r2SCAN+rVV10//rev-vdW-DF2 run on reaction Al(CH3CH(CH2)CH3)2(CH3O)* → Al(CH3CH(CH2)CH3)2* + CH3O* on Al-terminated D023-ZrAl3(110) (remark: this method puts whole depositions too far uphill) finished: reaction energy at infinite separation of the adsorbed species = 0.14 eV
r2SCAN-D4/SMD//B3LYP-D4 run on aqueous-phase Ge–Ge cleavage reaction of Ge(OH)F₂-GeH₃ (a cluster model for Ge) with HF, with 3 extra explicit water molecules and 1 M etchant, via an associative route (remark: this method missed its lab check; ωB97M-V's barriers for Ge and SiGe are far above those from measured etch rates) finished: activation free energy at 25 °C (largest rise from the reactants or any earlier minimum) = 172.5 kJ/mol, log₁₀(k_TST/s⁻¹) per bond (25 °C, [etchant] = 1 M) = -17.4
optB88-vdW//rev-vdW-DF2 run on reaction Ru(dmbd)(CO)3(g) + 5 O3(g) → Ru(s) + 9 CO2(g) + 5 H2(g), dmbd: 2,3-dimethylbutadiene (remark: this method missed its lab check, putting depositions too far uphill) finished: ΔE_rxn (electronic) = -36.61 eV, reaction free energy ΔG(T = 200 °C, pi = 1 bar for each gas) = -41.86 eV, reaction free energy ΔG(T = 300 °C, pi = 1 bar for each gas) = -42.81 eV, reaction free energy ΔG(T = 400 °C, pi = 1 bar for each gas) = -43.76 eV
HSE06 on r2SCAN+rVV10 geometries run on Zn/Sn co-doped zinc-blende AlN (25% Zn and 25% Sn, as fractions of cation sites), cell and ions relaxed to zero stress, single Al₂₄Zn₁₂Sn₁₂N₄₈ SQS cell (remark: not checked against measurements) finished: energy relative to the wurtzite phase = 9.3 meV per formula unit